Simulation summary

At the r²SCAN level, the (010) facet of Hf₅ZrN₅ (C2/m) shows a work function Φ of 2.7 eV.
At the r2SCAN's bands with HSE06's correction to the gap (with spin-orbit coupling) level, Cs2TiI6 (Fm-3m) (temperature: 600, doping: 21) shows a calculated band gap with SOC (negative for band overlap) of 1.66 eV.
According to r²SCAN, the (110) facet of pyrochlore Tl₂Ru₂O₇ has a work function Φ of 5.3 eV.
At the r²SCAN level, the (221) facet of CsCl-type ScPt shows a work function Φ of 3.4 eV.
According to r²SCAN, Ti₅CuSb₃ (P6₃/mcm) has a vF (rms) of 2.92 10⁵ m/s, a plasma frequency ωp along a of 2.14 eV, an unscreened plasma frequency along b of 2.14 eV and a c-axis plasma frequency of 3.19 eV.
According to r²SCAN, Fe₆Ga (C2/m) has a ΔHf of -0.1 eV atom⁻¹.
At the r²SCAN level, the (100) surface of Zr2Zn (I4/mmm) shows a work function Φ of 3.6 eV.
At the r²SCAN level, Pd₆Ag₅Ga (Immm) shows a mean atomic volume of 16 Å³/atom.
At the DD-r2SCANH with spin-orbit coupling level, BaZnAsH (P4/nmm) shows a calculated VBM–CBM gap of 1.0 eV.
At the DD-r2SCANH with spin-orbit coupling level, cristobalite-type BAsO4 (I-4) shows a lowest direct band-to-band transition energy minus band gap in DD-r2SCANH of 0.38 eV.
According to r2SCAN+rVV10 with independent particles and HSE06's gap, where absorption reaches 1 per μm, chalcopyrite magnesium germanium diphosphide (remark: 0.75 eV above the gap) has an absorption onset (α = 1 μm⁻¹) of 2.82 eV.
According to r²SCAN, Cu₇Al (Fm-3m) has a K0 of 156 GPa.
At the r²SCAN level, MgBe₂Se₃ (Cc) shows a crystal density of 3.88 g cm⁻³, an energy above the convex hull of competing phases of 51 meV per atom and an E_coh per atom of 3.88 eV atom⁻¹.
At the r²SCAN level, the (131) facet of Sc₂Pt₄Al₃ (Cmce) shows an E_surf of 1.7 J m-2.
At the optB86b-vdW level, ZrSe₅ (Cmcm) shows a ΔHf of -0.7 eV atom⁻¹.
At the the bands' velocities (r2SCAN, with PBEsol's spin-orbit correction) level, TaNbSe (P4/nmm) shows an unscreened free-carrier plasma energy (r2SCAN meta-GGA, any SOC correction included) of 2.89 eV.
According to Boltzmann equation in the hybrid HSE06, with Hg's mass set to 112.4, HgGa4As4Se (R3m) (temperature: 300, mass of: Hg, mass: 112.4) has an orientationally averaged κph at T = 300 K from the BTE with HSE06 force constants and an artificial mass for one element of 6.23 W/(m·K), a lattice thermal conductivity along the most conductive direction at 300 K from the Boltzmann transport equation (HSE06, atomic mass of one element changed) of 7.95 W/(m·K), a lowest directional κL at 300 K from the HSE06 phonon Boltzmann transport equation with one element's mass modified of 2.80 W/(m·K), a HSE06 BTE anisotropy factor of κ_lat (max/min over directions) at T = 300 K with the mass of one atomic species changed of 2.84, an average κL without isotope scattering at 300 K (HSE06 BTE, one element's mass modified) of 6.32 W/(m·K) and an average fractional linewidth Γ/ω at T = 300 K from the HSE06 phonon BTE with a fictitious mass for one atomic species of 1.50 %.
At the r2SCAN, for the best-conducting or the mean polarisation level, Sr₃Ir (Cmcm) (wavelength: 800, thickness: 10) (remark: above a zero of ε1 at 1.40 eV that is too damped to count) shows an energy of the lowest-lying plasmon mode for the most conducting or the mean polarization of 6.20 eV.
According to r2SCAN+rVV10, NiPd₂Te₂ (Ibam) has a total magnetic moment per atom of 0.0 μB per atom.
At the G₀W₀@HSE06 with spin-orbit coupling level, alpha-arsenic(III) telluride (start: HSE06) shows an energy margin of the topological classification (G0W0) of 0.68 eV and a signed inversion gap at the G0W0 level (negative when bands are inverted) of 0.68 eV.
According to r2SCAN+rVV10, perovskite dysprosium indate (remark: 4f moments left out) has a total magnetic moment per atom of 0.0 μB per atom.
At the r²SCAN level, the (301) surface of TiPt8 (I4/mmm) shows a work function Φ of 5.4 eV.
At the r²SCAN level, the (112) surface of Ta2Si (Pnma) shows an E_surf of 2.6 J m-2.
According to HSE06 with independent particles, at long wavelengths, Ag₂CdSiO₄ (I-4) has a static-limit birefringence Δn(0) at the HSE06 independent-particle level of 0.011 and a n(0) (HSE06, IPA) of 1.95.